Calculated properties

- Hf2W (I4/mmm): HSE06 lowest q = 0 optical phonon frequency ν_opt (minus sign if imaginary) 97.55 cm^-1
- CuAgB2S2Se2 (C2), biaxially strained by +0.8% in the (010) plane: r2SCAN lowest q = 0 optical phonon frequency ν_opt (minus sign if imaginary) 39.96 cm^-1, one-third of the trace of the high-frequency dielectric tensor 8.030, direction-averaged n(0) 2.834
- GaAl3SbAs3 (R3m), -2.4% uniaxial strain along [1-100]: HSE06 calculated minimum direct energy gap 1.257 eV, ΔE vs. the undeformed cell 4.889 meV atom⁻¹, σ (uniaxial, tension positive) -2.655 GPa
- Al3GaTe2SeS (Cm): optB86b-vdW (remark: doubtful: it includes the strain energy of another functional's geometry) E_form -0.56 eV/atom
- Ta2Cu3IrAl2 (P4mm): r2SCAN mass density 11.85 g cm⁻³, average distance from each atom to its closest neighbor 2.589 angstrom, a-axis lattice constant 2.877 angstrom, c-axis length 13.53 angstrom, mean bond length between the Cu site and its 14 nearest neighbours 2.813 angstrom
- Si2CN4 (Aea2), +1% (001) biaxial strain, out-of-plane dimension fixed: SCAN0 calculated minimum direct energy gap 6.913 eV
- Sr2ZnGa3Al4 (P-4m2): PET-OMAD-S (machine-learned potential) Voigt–Reuss–Hill shear modulus 23.76 GPa, VRH Young's modulus 62.15 GPa, elastic tensor component C11 82.82 GPa, elastic tensor component C12 36.68 GPa, elastic tensor component C13 35.91 GPa, elastic tensor component C33 104.5 GPa
- HfZr2Cu (P4/mmm): HSE06 lowest q = 0 optical phonon frequency ν_opt (minus sign if imaginary) 99.79 cm^-1
- silver carbonate (P2_1/m), sheared by +0.75% between the [001] and [010] axes: vdW-DF calculated minimum direct energy gap 1.258 eV
- Sb2O2Se (I4/mmm): PBEsol (remark: without LO-TO splitting) ω_max(Γ) 423 cm^-1
- ZrTi2N3 (R32): PBEsol density of states within about 0.4 eV of the Fermi energy 0.339 states/eV per atom, Voigt–Reuss–Hill shear modulus 152.9 GPa, VRH Young's modulus 387.9 GPa, elastic tensor component C11 531.4 GPa, elastic tensor component C12 162.5 GPa, elastic tensor component C13 128.3 GPa
- Hf2FePd9 (P-3m1): r2SCAN (remark: not the ground state) mass density 12.35 g cm⁻³, average distance from each atom to its closest neighbor 2.772 angstrom, a-axis lattice constant 5.584 angstrom, c-axis length 6.825 angstrom, average distance from Fe to its 12 nearest neighbors 2.779 angstrom, average distance from Hf to its 12 nearest neighbors 2.796 angstrom
- LiO8 (C2/m): HSE06+D3(BJ) E_form 0.07 eV/atom
- HfZr4 (Immm): r2SCAN+SOC V/N 22.9 Å³ per atom
- ZnSc2SnN4 (I-4): r2SCAN lowest q = 0 optical phonon frequency ν_opt (minus sign if imaginary) 156.4 cm^-1
- Ba3SeTe2 (Immm): HSE06 V/N 41.3 Å³ per atom
- ZrCoZn (Cmcm), +0.8% uniaxial strain parallel to [001]: MACE-MPA-0 (machine-learned potential) lowest q = 0 optical phonon frequency ν_opt (minus sign if imaginary) 117.5 cm^-1
- Li3NbO4 (I4/mmm), at 3 GPa: HISS+SOC calculated minimum direct energy gap 3.457 eV
- TiNbWAl (I-4m2): r2SCAN a-axis lattice constant 4.527 angstrom, c-axis length 6.406 angstrom, mass density 8.893 g cm⁻³, average distance from each atom to its closest neighbor 2.773 angstrom, average distance from Nb to its 8 nearest neighbors 2.773 angstrom
- MgCu2SnSeTe3 (Cm): HSE06 calculated electronic band gap 0.94 eV
- L12 niobium trialuminide: PBEsol V/N 15.6 Å³ per atom
- A15 Ti3Pt, biaxially strained by +1% in the (111) plane: HSE06 (remark: without LO-TO splitting) ω_max(Γ) 307 cm^-1
- LuCaPO (R-3m): r2SCAN V/N 19.8 Å³ per atom
- manganese diantimonide (I4/mcm): r2SCAN V/N 22.0 Å³ per atom
- CdHg5Te6 (P3m1), uniaxial strain ∥ [0001]: +1.6%, transverse dimensions constant: r2SCAN (remark: without LO-TO splitting) ω_max(Γ) 141 cm^-1
- Ti4BN3 (Pm-3m): r2SCAN density of states within about 0.2 eV of the Fermi energy 0.344 states/eV per atom
- Al3B2P3As2 (R3m), +1.5% (0001) biaxial strain, out-of-plane dimension fixed: r2SCAN lowest q = 0 optical phonon frequency ν_opt (minus sign if imaginary) 71.59 cm^-1
- VNIF3 (P-1): r2SCAN+D3(BJ) E_form -1.89 eV/atom
- Li2Pb2PSb (R3m): SevenNet-0 (machine-learned potential) incompressibility 31 GPa
- CdZn3S3Te (Cm), -1.5% uniaxial strain parallel to [100]: PBEsol (remark: without LO-TO splitting) ω_max(Γ) 305 cm^-1
- MoAl4 (I4/m): HSE06 E_form -0.25 eV/atom
- SnSi8C (R3m): PBEsol density of states within about 0.2 eV of the Fermi energy 0.114 states/eV per atom